DFT results

We ran DFT (PBEsol) on a (110) surface slab of MnFePdSi (about 8 Å thick) and found that its unit-cell parameter a is 4.108 Å, its lattice constant b is 5.809 Å, its mean NN distance is 2.427 Å and its thickness d from the bottommost to the topmost atom is 6.451 Å.

When the (110) surface of BeFeNiSi (F-43m) (9.5 Å film) is calculated with WC (remark: doubtful: it includes the strain energy of another functional's geometry), the specific surface energy is 2.36 J/m^2.

When a (11-20)-oriented surface of rhombohedral CuCrAsBr (#160) (3.7 Å film) is calculated with DFT (PBE), the ionisation energy is 5.10 eV.

When a (001)-oriented surface of cubic disilicon carbide (#227) (10.1 Å film) is calculated with r2SCAN meta-GGA, the computed E_gap is 0.00 eV.